hexagonal MgNa6O4 in P63mc, No. 186 by r²SCAN => net magnetic moment μ 0.00 μB per atom
cubic Cr2MgO4 in Fd-3m, No. 227 by r²SCAN+U => density ρ 4.39 g/cm3, decomposition energy ΔEd (compound minus competing phases) -54 meV atom⁻¹; vs measured: density = 4.43 g/cm³ (spinel, calculated X-ray density)
chalcopyrite CdGeP2 in I-42d, No. 122 by r²SCAN => compression modulus 74 GPa
D022 VNi3 in I4/mmm by derived from r²SCAN, and from the RPA on the lowest face (on RPBE's orbitals, with r²SCAN's relaxation) => Rice–Thomson ratio μb/γ (b = atomic spacing, γ = RPA surface energy) 9.4
AgZnF3 in Pm-3m by r²SCAN+rVV10 => calculated Eg^dir 2.88 eV
monoclinic GaMgCuTe3 in Cm, No. 8 by r²SCAN+rVV10 => calculated Eg^dir 0.71 eV
Fe2Ir3 in R-3m, partner: Cu(111) by GGA-PBEsol => work of adhesion to Cu(111) (PBEsol) 3.68 J m⁻²
tetragonal Pd32Fe31Ti in I4/mmm, No. 139 by r²SCAN => shear modulus 73 GPa, E 192 GPa